a-Al₂O₃ (7.2 OH/nm²), reaction Hthd → thd* + H* (by O-H scission; Hthd = 2,2,6,6-tetramethyl-3,5-heptanedione (enol)), 2.22 nm² of surface per supercell by ωB97M-V//r2SCAN+rVV10 (remark: r2SCAN+rVV10 missed its lab check on barriers; one patch of a glass that a learned potential made; the slab has a lower form) -> activation barrier (from the adsorbed state) 0.98 eV, transition-state energy (relative to the separated reactants) -0.60 eV
Si(100)-(2×1), with one F on each dimer atom, etch step (*Si)2(*SiF)Si• + NF3(g) → (*Si)2(*SiF)SiF + NF2(g) (the dangling bond taking F from NF3), 1.18 nm² cell by HSE06-D3(BJ)//r2SCAN+rVV10 (remark: this method missed its lab check on barriers; semilocal DFT tends to lower or remove radicals' barriers) -> activation barrier (from the adsorbed state) 0.29 eV, transition-state energy (relative to the separated reactants) 0.16 eV, reverse barrier (from the adsorbed products) 3.35 eV, overall barrier (largest rise from any state to a later one, desorption included) 0.29 eV
otherwise Cl-covered Si(001)-2×1, reaction CH3* + H* → CH4(g) (recombinative desorption) at the two atoms of one dimer (Si-CH3 and Ge-H), 2.36 nm² cell by rev-vdW-DF2//r2SCAN+rVV10 (remark: r2SCAN+rVV10 missed its lab check on barriers; a higher saddle may lie on the way; other bonds change too; the surface rearranged as it relaxed) -> activation barrier 2.22 eV, reverse barrier (from the adsorbed products) 1.03 eV
α-cristobalite SiO₂(101) at a single-silanol coverage of 4.9 groups/nm², etch step (*O)3GeF + HCl(g) → (*O)2GeClF + *OH (HCl breaking the Ge-O back bond; Ge in place of the reacting Si atom), simulation box with 1.63 nm² in-plane area by HSE06-D3(BJ)//r2SCAN+rVV10 (remark: r2SCAN+rVV10 missed its lab check on barriers) -> activation barrier (from the adsorbed state) 0.90 eV, transition-state energy (relative to the separated reactants) 0.61 eV, reverse barrier 0.57 eV, overall barrier (largest rise from any state to a later one) 0.90 eV
H-covered 3C-SiC(001)-2×1, reaction CH3(g) + H* → CH4(g) (abstraction by a radical) at a surface Si atom, slab model with a 1.52 nm² lateral cell by rev-vdW-DF2//r2SCAN+rVV10 (remark: r2SCAN+rVV10 missed its lab check on barriers) -> activation barrier (from the adsorbed state) 0.09 eV, transition-state energy (relative to the separated reactants) -0.06 eV, reverse barrier (from the adsorbed products) 1.12 eV, overall barrier (largest rise from any state to a later one, desorption included) 0.10 eV
bare Cu2O(111), ligand transfer O* + Hacac → O-H* + acac*, which hands acac to a top Cu atom (originally bonded to 1 O), 1.24 nm² cell by HSE06-D3(BJ)//r2SCAN+rVV10 (remark: not checked against measurements) -> activation barrier (from the adsorbed state) -0.02 eV, transition-state energy (relative to the separated reactants) -1.59 eV, reverse barrier 0.03 eV
Ge(110) surface with Cl termination, reaction H(g) + Cl* → HCl(g) (abstraction by a radical) at a surface Ge atom, slab model with a 1.36 nm² lateral cell by HSE06-D3(BJ)//r2SCAN+rVV10 with a CCSD(T) cluster correction (remark: r2SCAN+rVV10 missed its lab check on barriers; includes the strain of a crowded layer) -> activation barrier (from the adsorbed state) 0.16 eV, transition-state energy (relative to the separated reactants) 0.19 eV
bare TiN(100) slab, reaction Zr(NMe2)4 → C8H23N4Zr* + H* (by C-H scission, with the H going to the surface's N; Zr(NMe2)4 = tetrakis(dimethylamido)zirconium), 1.16 nm² of surface per supercell by RPBE//r2SCAN+rVV10 (remark: r2SCAN+rVV10 missed its lab check on barriers) -> activation barrier (from the adsorbed state) 1.47 eV, transition-state energy (relative to the separated reactants) 2.05 eV
F-covered monoclinic HfO₂(1̄11), 18.3 F atoms/nm², ligand transfer F* + HCOOH → HCOO* + HF, which hands HCOO to a top Hf atom (originally bonded to 5 F and 3 O), periodic surface cell, 1.31 nm² in area by ωB97M-V//r2SCAN+rVV10 (remark: r2SCAN+rVV10 missed its lab check on barriers; the saddle may be that of another motion; the starting site has a lower form; the surface is metastable, as it has a lower form) -> activation barrier (from the adsorbed state) 1.28 eV, transition-state energy (relative to the separated reactants) 0.00 eV, reverse barrier (from the adsorbed products) 0.05 eV
bare Ru(0001), reaction Mo(NMe2)4 → Mo(NMe2)3* + NMe2* (Mo(NMe2)4 = tetrakis(dimethylamido)molybdenum), 1.01 nm² cell by rev-vdW-DF2//r2SCAN+rVV10 (remark: r2SCAN+rVV10 missed its lab check on barriers; a structure isn't fully relaxed; crowded by its periodic images; the path was followed in a higher electronic state) -> activation barrier (from the adsorbed state) 0.33 eV, transition-state energy (relative to the separated reactants) -3.40 eV
bare (111) face of copper, reaction 2 CH3S* → (CH3S)2 at a full inhibitor layer of methanethiol (bound by MeSH → CH3S* + ½ H2; 6.1 per nm²), 1.48 nm² of surface per supercell by RPBE//r2SCAN+rVV10 (remark: r2SCAN+rVV10 missed its lab check on layers' densities and losses) -> activation barrier 1.35 eV, reaction energy (to the adsorbed products) 1.26 eV, reaction energy (to the separated products) 0.37 eV, desorption energy of the gaseous product -0.89 eV
β-Si₃N₄(0001) surface with OH and NH densities of 6.0 and 6.0 nm⁻², respectively, reaction C4H12NSi* + H2 → C4H13NSi + H* at a full inhibitor layer of bis(dimethylamino)dimethylsilane (bound by SiMe2(NMe2)2 + H* → SiC4H12N* + C2H7N; 2.0 per nm²), 1.50 nm² of surface per supercell by rev-vdW-DF2//r2SCAN+rVV10 (remark: r2SCAN+rVV10 missed its lab check on layers' densities and losses; the slab has a lower form) -> activation barrier (from the adsorbed state) 2.55 eV, transition-state energy (relative to the separated reactants) 2.50 eV, reaction energy (from the separated reactants to the adsorbed products) 1.03 eV, reaction energy (from the separated reactants to the separated products) 1.53 eV, desorption energy of the gaseous product 0.50 eV
H-terminated Al₀.₂₅Ga₀.₇₅N(0001), reaction H* + H* → H2(g) (recombinative desorption) at two neighbouring top atoms (Ga-H and Ga-H), H on 3 of every 4 surface atoms, 1.04 nm² slab cell by r2SCAN+rVV10 (remark: this method missed its lab check on barriers; one random arrangement of the alloy) -> activation barrier 2.53 eV, reverse barrier (from the adsorbed products) 0.38 eV
amorphous TiO2 with 4.1 OH per nm², reaction C6H11* + H2 → C6H12 + H* at a full inhibitor layer of 3-hexyne (bound by hexyne + H* → C6H11*; 2.7 per nm²), 1.46 nm² cell by optB88-vdW//r2SCAN+rVV10 (remark: r2SCAN+rVV10 missed its lab check on layers' densities and losses; one patch of a glass that a learned potential made) -> activation barrier (from the adsorbed state) 3.13 eV, transition-state energy (relative to the separated reactants) 3.03 eV, reaction energy (from the separated reactants to the adsorbed products) -0.69 eV, reaction energy (from the separated reactants to the separated products) 0.12 eV, desorption energy of the gaseous product 0.80 eV
AlF₃ in amorphous form, ligand transfer F* + SiCl2(CH3)2 → Cl* + SiFCl(CH3)2, which hands Cl to a top Al atom (originally bonded to 5 F), periodic surface cell, 1.39 nm² in area by ωB97M-V//r2SCAN+rVV10 (remark: r2SCAN+rVV10 missed its lab check on barriers; a higher saddle may lie on the way; one site of one small amorphous model; the barrier may be largely the molecule's release from another site) -> activation barrier (from the adsorbed state) 1.34 eV, transition-state energy (relative to the separated reactants) 0.24 eV, reverse barrier (from the adsorbed products) 0.84 eV